(101) face of α-cristobalite (SiO$_2$) bearing 4.9 single silanols (≡Si–OH) per square nanometre, reaction O-ZnCl* + H2O → O-Zn(OH)* + HCl (co-reactant's ligand exchange; following O-H* + ZnCl2 → O-ZnCl* + HCl; the grafted Zn is bonded to one O and one OH of the surface), A$_{cell}$ = 1.63 nm² | HSE06-D3(BJ)//r2SCAN+rVV10 with a CCSD(T) cluster correction (remark: r2SCAN+rVV10 missed its lab check on barriers) | activation barrier (from the adsorbed state) 1.77 eV | transition-state energy (relative to the separated reactants) 0.71 eV | reverse barrier (from the adsorbed products) 0.20 eV | overall barrier (largest rise from any state to a later one, desorption included) 1.94 eV
H-terminated Ge(100)-(2×1) with one H per dimer atom, reaction Ge-H* + GaMe3 → Ge-GaMe2* + CH4 (ligand exchange on a hydrogen-ended surface), in-plane supercell area 1.28 nm² | RPBE//r2SCAN+rVV10 (remark: not checked against measurements) | activation barrier (from the adsorbed state) 0.90 eV | transition-state energy (relative to the separated reactants) 1.26 eV | reverse barrier (from the adsorbed products) 1.91 eV | overall barrier (largest rise from any state to a later one, desorption included) 1.26 eV
amorphous Si$_3$N$_4$ slab bearing 4.3 NH$_2$ and 4.3 NH per square nanometer of surface, etch step (*N)3Si(NH2) + HCl(g) → (*N)3SiCl + NH3(g) (HCl replacing NH2), Si site with initial Si-N bond lengths of 1.73, 1.73, 1.79 and 1.79 Å, cleavage of the 1.73 Å bond, 1.16 nm² surface cell | r2SCAN+rVV10 (remark: this method missed its lab check on barriers; a higher saddle may lie on the way; a proton is already shared or passed in the adsorbed state; its edge-sharing tetrahedra may be unusually reactive; one patch of a glass that a learned potential made; one site of one small amorphous model; the saddle covers only a later part of the step; the surface is metastable, as it has a lower form) | activation barrier (from the adsorbed state) 1.23 eV
Si(110):H (1 H per top Si), etch step Br2(g) → Br (held as an anion, near the surface but with no covalent bond to it) + Br (on the site's own Si and its neighbour Si), with the surface's Si-Si (the named bond) parted (the first reaction of Br2 near the Si-Si chain bond of (*Si)(*SiH)SiBr2; once the site has reacted with 1 HBr), A$_{cell}$ = 1.25 nm² | r2SCAN+rVV10 (remark: this method missed its lab check on barriers; another bond may react more easily) | activation barrier (from the adsorbed state) 0.56 eV | transition-state energy (relative to the separated reactants) 0.18 eV | reverse barrier 0.35 eV | overall barrier (largest rise from any state to a later one) 0.56 eV